Computed values

According to r2SCAN+rVV10 shifted to the HSE06 gap, AgSbCl₆ (space group C2/m) has a calculated onset above band gap of 1.06 eV, an onset of direct absorption at 10 per μm of 3.12 eV, a direct absorption at 589 nm of 0.00 per μm and an efficiency of an ideal solar cell 0.5 μm thick by direct absorption of 7.9 %.
At the r2SCAN+rVV10 shifted to the HSE06 gap level, NiGa2Se4 (space group P-3m1) shows a calculated onset above band gap of 0.40 eV, an onset of direct absorption at 10 per μm of 2.12 eV, a direct absorption at 589 nm of 9.4 per μm and an efficiency of an ideal solar cell 0.5 μm thick by direct absorption of 18.9 %.